Calculated properties

* solid Tl(Me)3, molecular crystal, space group P-1: rev-vdW-DF2 (remark: this method missed its lab check on differences between like compounds) zero-point energy change on sublimation -4.9 kJ/mol
* solid Zn(C9H16NO)2 (C9H16NO has SMILES CCCCN=C(C)C=C(C)[O-]), crystal of discrete molecules packed in P$\bar{1}$, 2 f.u. in the primitive cell: rev-vdW-DF2 (remark: this method missed its lab check on differences between like compounds) zero-point energy change on sublimation -4.6 kJ/mol